HSE06 at r2SCAN's lattice run on 4H-SiC (P63mc), B on Si's site next to N on C's site, 4H polytype, charge 0, C3v symmetry finished: average distance between the defect B atom and 3 neighboring C atoms = 1.657 Å, average distance between the defect N atom and 3 neighboring Si atoms = 1.802 Å